First-principles data

α-cristobalite SiO2(101) with 4.9 single silanols per nm², reaction Si-O-H* + HfCl4 → Si-O-HfCl3* + HCl (next cycle's ligand exchange; following O-H* + SiCl4 → O-SiCl3* + HCl and then O-SiCl3* + H2O → O-SiCl2(OH)* + HCl and then O-SiCl2(OH)* + H2O → O-SiCl(OH)2* + HCl and then O-SiCl(OH)2* + H2O → O-Si(OH)3* + HCl; the grafted Si is bonded to one O of the surface), 1.63 nm² cell by r2SCAN+rVV10 (remark: this method missed its lab check on barriers) => activation barrier from the adsorbed state 0.92 eV, apparent activation energy (TS relative to the separated reactants) -0.59 eV, reverse reaction barrier relative to the adsorbed product state 0.35 eV, overall kinetic barrier for reaction and desorption (largest cumulative climb between any state and a later one) 0.95 eV
V_Si near the SiO2/Si0.75Ge0.25(001) interface (Si0.75Ge0.25 pseudomorphic to Si), at a depth of 0.6 Å in the Si0.75Ge0.25 from interface 2, with 2 O + 2 Si as nearest neighbors by HSE06 (remark: one site in one model; one charge is only metastable; includes a wider rearrangement of the stack; not converged with the cell's size; this method missed its lab check; includes rebonding) => ΔQ = (Σ m_i ΔR_i²)^½ between charge states 0 and -1 8.3 amu^½ Å
aminated m-HfO2(001) surface with bridging NH2 and bridging OH coverages of 3.8 and 3.8 nm⁻², respectively, surface Hf atom (bonded to 6 O; 1.7 Å below the adsorbate-free surface's top heavy atom) beside reacted SiMe3Cl (split into C3H9Si (on N) and Cl (on Hf)), adsorbate coverage of 0.95 per nm² by r2SCAN+rVV10 (remark: the surface is metastable, as it has a lower form; other products may be lower) => min. Hf-O bond distance 1.96 angstrom, largest bond length d(Hf–O) 2.20 angstrom
diamond cubic silicon (space group Fd-3m), complex of germanium on a lattice site and the nitrogen interstitial, charge +1, Cs symmetry, local vibrational mode: the highest of 2, mainly a stretch of Si-N by HSE06 at r2SCAN's lattice => ω_harm (64-site cell, 1 k-point) 898 cm-1